Compound; Space group; Theory; Remark; ΔE_mix vs. Imm2 YScAlN₃ and Imm2 InScAlN₃ [meV atom⁻¹]
YInSc₂Al₂N₆; No. 5; rev-vdW-DF2; doubtful: it includes the strain energy of another functional's geometry; -12.05